DFT results

| formula | symmetry | functional | average volume per atom [Å^3/atom] |
|---|---|---|---|
| quaternary Heusler CoFeMnGe | - | r2SCAN meta-GGA | 11.4 |
| orthorhombic NiHf₃Sb₇ | #62 | r2SCAN meta-GGA | 22.5 |
| monoclinic Pd₄Mg₂Sr₃ | #12 | r2SCAN meta-GGA | 24.6 |
| TiV2Pd | Ama2 | r2SCAN meta-GGA | 14.6 |